Formula & Space group & Method & Remark & Heat of formation [eV atom⁻¹] \\
\hline
Pt3PdSi4 & No. 6 & DFT (LDA) & doubtful: it includes the strain energy of another functional's geometry & -0.7 \\